First-principles data

At the DFT (r2SCAN) level, hexagonal YRh<sub>2</sub>Ge (P6<sub>3</sub>/mmc, #194) shows a plasma frequency of 3.02 eV, a r.m.s. Fermi speed of 4.53 ×10⁵ m/s, a product of resistivity and mean free path of 27.2 ×10⁻¹⁶ Ω m², a minimum plasma frequency of 1.59 eV, a maximum Drude plasma frequency of 4.71 eV and a best-axis ρλ of 12.3 ×10⁻¹⁶ Ω m².